Simulation summary

## 3R-molybdenum disulfide, ε_biax = +0.75% in the (0001) plane
GFN1-xTB (tight binding) results
remark: doubtful: it relaxed to a cell whose proportions differ from the given one's by over 8%
ΔE vs. the undeformed cell: 1.186 meV atom⁻¹
mean in-plane stress (negative in compression): 1.395 GPa

## SnGe3Se4 (C2/m), +1% biaxial strain in the (001) plane, other dimensions held
WC results
ΔE vs. the undeformed cell: 2.239 meV atom⁻¹
mean in-plane stress (negative in compression): 1.506 GPa